First-principles data

Compound; Symmetry; System; expt.; Theory; Remark; Magnetic moment per atom [μ_B/atom]
MnCoNiSi; F-43m; -; -; PBEsol; -; 1.15
fcc Fe; Fm-3m; -; Fe (fcc, Fm-3m): saturation moment per atom 2.5 μB (film, metastable fcc, epitaxial, high-spin, lattice constant 3.65 A); LDA; not the ground state; 0.00
YV2CoH6; Amm2; -; -; PBEsol+U; -; 0.09
FeMnCdPb; P4mm; -; -; PBEsol; -; 1.50
MnAu2; I4/mmm; -; saturation moment per atom 1.13 μB (tetragonal, in a saturating field, field-induced ferromagnetic state, fields up to 300 kOe, pulsed-field magnetization); vdW-DF-cx; -; 1.34
RbCrF4; P4/mbm; -; -; PBE+U; -; 0.00
Co3Ag; Imm2; -; -; PBEsol; -; 1.22
CsCrP2Se7; C2; -; -; LDA; -; 0.27
MnFePdNi5; Immm; biaxial ε∥ = +2.4%, (010) plane; -; PBEsol; -; 1.23
Mn2NiAuBi2; R3m; -; -; revPBE; -; 1.50
B2 FeRh; Pm-3m; -; "saturation moment per atom 1.85 μB (CsCl-type, polycrystal, 52.0 at.% Rh; high-temperature ferromagnetic phase, extrapolated to 0 K, magnetization)"; PBE; -; 2.15
CrTiCN; R3m; biaxial ε∥ = -2%, (0001) plane; -; PBEsol; doubtful; 0.21
Gd3Ni7P4; C2/m; -; -; PBE+U; -; 1.51
orthorhombic perovskite TiFeO3; -; -; -; PBEsol; not the ground state; 0.80
dichromium triselenide; R-3; -; -; HSE06; -; 0.00
NbTiO4; P21/c; -; -; PBE+U; -; 0.16